Simulation summary

PBEsol on HSE06 geometries predicts that Mg on B's site in h-BN [P63/mmc] (at the measured lattice, charge 0, spin 1/2, about C1 symmetry, nucleus: B with 3 N at 1.41 to 1.47 Å, 3.97 Å from the atom with the most spin) has an isotropic component of the boron-11 hyperfine interaction of 3.94 MHz, an axial part b of the boron-11 hyperfine tensor (where A∥ = a + 2b) of 2.88 MHz, a CQ(¹¹B) of 3.36 MHz and a site spin magnetisation (Voronoi-cell integration) of 0.010 electrons.